DFT results

B3LYP-D4/C-PCM with 12 explicit outer waters run on aqueous [Cr(C2H7NO)(H2O)5]³⁺, octahedral, quartet, ligand bound by 1 alcohol O, protonated at amine N; ligand, in any protonation state: ethanolamine finished: mean bond length from Cr to the ligand's alcohol O = 1.894 Å, average Cr–O distance to the coordinated water molecules = 2.029 Å, no. of H-bonds donated to outer H₂O = 12, number of hydrogen bonds donated to the solute by outer-shell water molecules = 4